Calculations on a neutral In vacancy (site 6 of 6) in In6N3PAs2 [Cm] (36-atom cell, from the pure elements) with DFT (LDA) (remark: doubtful: it includes the strain energy of another functional's geometry) yield a formation enthalpy of 2.7 eV.
With DFT (LDA), we obtain for a neutral Te monovacancy (5-fold site) in La4Te7 [Cmm2, no. 35] (La-rich case, periodic cell with 33 atoms) (remark: doubtful: it includes the strain energy of another functional's geometry) a formation enthalpy of 1.3 eV.
With SOGGA, we obtain for a neutral O vacancy (site 2 of 4) in K2TaNbO6 [Cm] (30-atom cell, from the pure elements) (remark: doubtful: it includes the strain energy of another functional's geometry) a formation enthalpy of 5.7 eV.
With MACE-MPA-0 (machine-learned potential), we obtain for a neutral Na-on-La antisite in LaSr2NaS4 [P2/m, no. 10] (32-atom supercell, elemental reference states) a formation enthalpy of 4.4 eV.